First-principles data

Task: estimate the hybrid DFT (HSE06) result for N substituting for O near the a-Al$_{2}$O$_{3}$/a-InGa$_{3}$Zn$_{2}$O$_{8}$ interface (6.3 Å from interface 1 in a-InGa$_{3}$Zn$_{2}$O$_{8}$, coordinated by 1 Ga, 2 In and 1 Zn) (remark: one site in one model; a metastable level; the glass itself may hold the carrier; includes a wider rearrangement of the stack; not converged with the cell's size; its depth differs with its charge; this method missed its lab check; includes rebonding).
Answer: vertical level above valence band of amorphous InGa3Zn2O8 (charge +1 to +2) 0.44 eV, relaxation energy after the vertical transition (charge +1 to +2) 1.72 eV and mass-weighted displacement ΔQ between the charge states (+2/+1) 15.6 amu^½ Å

Q: What does hybrid DFT (HSE06) give for O interstitial near the amorphous HfO$_{2}$/amorphous InGa$_{3}$Zn$_{2}$O$_{8}$ interface (3.4 Å deep in the a-HfO$_{2}$ layer measured from interface 2, with bonds to 2 Hf and 1 O when charged +2, and to 3 Hf when charged -2) (remark: one site in one model; a metastable level; includes a wider rearrangement of the stack; not converged with the cell's size; this method missed its lab check; includes rebonding)?
A: The vertical level above valence band of amorphous InGa3Zn2O8 (charge +1 to 0) is 3.31 eV, the relaxation energy after the vertical transition (charge +1 to 0) is 1.77 eV and the mass-weighted displacement ΔQ between the charge states (+1/0) is 22.7 amu^½ Å.